Simulation summary

Q: What does r²SCAN give for a Se substitutional on P (site 1 of 5) in trigonal Al3B5P5As3 (P3m1) (substituted fraction x = 1/15) (remark: doubtful: the cells may differ in a second way, such as a distortion that only some of them made, so their differences needn't come from the stated change)?
A: The mean dopant–neighbour distance over the 4 closest atoms is 2.328 Å.

Task: estimate the r²SCAN result for a Cr substitutional on Zn in wurtzite zinc(II) oxide (P6_3mc) (substituted fraction x = 1/24) (remark: doubtful: the run may have ended in a false, metastable or unconverged electronic or spin state).
Answer: mean dopant–neighbour distance over the 4 closest atoms 1.991 Å

Q: What does PBEsol give for a N substitutional on O (site 2 of 2) in monoclinic RuLiO3 (C2/m) (16.7% N doping) (remark: doubtful: the result may have an error that comes from the set-up or the analysis)?
A: The mean dopant–neighbour distance over the 4 closest atoms is 2.087 Å.

Q: What does r²SCAN give for an O substitutional on N (next to 2 Al and 2 Ga) in monoclinic Al2Ga2NP3 (Pm) (substituted fraction x = 1/4) (remark: doubtful: a label or description may not fit the structure that was computed)?
A: The mean dopant–neighbour distance over the 4 closest atoms is 2.252 Å.

Task: estimate the r²SCAN result for Te substituting for As (next to 3 Ga and 1 In) in InGa2PAs2 (Cm) (1 in 12).
Answer: mean dopant–neighbour distance over the 4 closest atoms 2.749 Å and ΔV_atom/V_atom 2.316 %

Task: estimate the r2SCAN+D3(BJ) result for Zr substituting for Bi (site 2 of 2) in SrBi2O4 (C2/m) (1 in 8).
Answer: mean dopant–neighbour distance over the 4 closest atoms 2.021 Å and ΔV_atom/V_atom -2.830 %

Q: What does r²SCAN give for Cr substituting for Sn in ZnSnSb2 (I-42d) (1 in 8)?
A: The mean dopant–neighbour distance over the 4 closest atoms is 2.676 Å and the ΔV_atom/V_atom is -1.432 %.

Q: What does r²SCAN give for a Cd substitutional on Li in alpha-lithia (3.85% Cd doping) (remark: doubtful: the cells may differ in a second way, such as a distortion that only some of them made, so their differences needn't come from the stated change)?
A: The mean dopant–neighbour distance over the 4 closest atoms is 2.324 Å.

Task: estimate the r²SCAN result for a Zn substitutional on Ag in cubic silver orthoarsenate (P-43n) (substituted fraction x = 1/12).
Answer: mean dopant–neighbour distance over the 4 closest atoms 1.983 Å and ΔV_atom/V_atom -0.897 %

Q: What does r²SCAN give for Ga substituting for Cd (site 1 of 3) in Cd3SbBr3 (Pm) (1 in 12)?
A: The mean dopant–neighbour distance over the 4 closest atoms is 3.058 Å and the ΔV_atom/V_atom is -1.147 %.

Task: estimate the HSE06 result for As substituting for O (next to 4 Sc) in ScO2 (C2/m) (1 in 16).
Answer: mean dopant–neighbour distance over the 4 closest atoms 2.464 Å and ΔV_atom/V_atom 7.876 %

Task: estimate the r²SCAN result for a F substitutional on O in cubic spinel Rh2CuO4 (substituted fraction x = 1/16).
Answer: mean dopant–neighbour distance over the 4 closest atoms 2.203 Å and ΔV_atom/V_atom 0.718 %

Q: What does r²SCAN give for an As substitutional on Se in orthorhombic Sc2SSe2 (Immm) (6.25% As doping) (remark: doubtful: the cells may be in different spin or electronic states, so their differences needn't come from the stated change)?
A: The mean dopant–neighbour distance over the 4 closest atoms is 2.698 Å.

Task: estimate the r²SCAN result for a substitutional Li atom in hexagonal-diamond germanium (P6_3/mmc) (2.08% Li doping) (remark: doubtful: the k-mesh, or the interpolation on it, may be too coarse).
Answer: mean dopant–neighbour distance over the 4 closest atoms 2.438 Å

Q: What does r²SCAN give for a B substitutional on Hg in zinc-blende mercuric selenide (F-43m) (12.5% B doping)?
A: The mean dopant–neighbour distance over the 4 closest atoms is 2.090 Å and the ΔV_atom/V_atom is -6.731 %.

Task: estimate the r²SCAN result for a Ni substitutional on vanadium in palmierite-type strontium orthovanadate (substituted fraction x = 1/4) (remark: doubtful: the cell's symmetry or starting geometry may have kept it from a lower structure).
Answer: mean dopant–neighbour distance over the 4 closest atoms 1.750 Å